Within r2SCAN, a Zn atom (bonded to 5 O; 3.67 Å from the defect) at an O vacancy (charge 0; the missing O was bonded to 2 In and 2 Ga; nearest metals In at 1.6 Å, Ga at 2.0 Å, Ga at 2.4 Å, In at 2.6 Å and Zn at 2.9 Å) in glassy InGaZnO4 (remark: such values missed their lab check; a learned potential made the glass) is found to have a zinc-67 quadrupolar coupling C_Q of 20.4 MHz and a quadrupolar asymmetry of 0.29.